tungstic oxide (space group No. 185), Se_O (next to 1 W), 1 out of 18
functional: DFT-HSE06
calculated widest gap near the Fermi level: 1.531 eV
calculated gap between filled and empty levels: 1.531 eV
lab value: WO3 (P21/c): band gap 2.7 eV (n-type)